First-principles data

PBEsol predicts that Sr2HfTaO6 (space group P4/mmm, no. 123) ((1,1) superlattice) has a volume of 13.4 Å³/atom.